Simulation summary

In the lab, unstrained AlP (F-43m) shows a smallest direct gap of 3.56 eV (300 K). r2SCAN+D4 gives zinc-blende AlP (F-43m, cubic) (+0.8% [001] uniaxial strain) a calculated lowest direct bandgap of 3.980 eV.